Computed values

## Ag6 Al1 (I4/mmm, #139)
DFT (r2SCAN) results
bulk modulus: 105 GPa

## Ba2 Ir1 O4 Rb1 (I4/mmm, #139)
r2SCAN shifted to the HSE06 gap results
refractive index at 589 nm (across c): 2.22
refractive index at 589 nm (along c): 2.05

## Ag2Te3 (R-3m)
r2SCAN+rVV10 results
interband ε2 (0.5 eV): 112
interband ε2 (0.75 eV): 74
interband ε2 (1 eV): 46
interband ε2 (1.25 eV): 37
interband ε2 (1.5 eV): 23
interband ε2 (2 eV): 13

## ZnGe2F6 (C2/c)
r2SCAN+rVV10 results
computed least direct gap slope with log volume: -0.51 eV
hydrostatic bulk modulus: 11.3 GPa